{"compound": "CsVSSe2", "space_group": "P-1", "method": "PBEsol", "heat of formation [eV per atom]": -0.95}
{"compound": "Cs2PtIClBr2", "space_group": "Pm", "method": "r2SCAN", "heat of formation [eV per atom]": -1.44}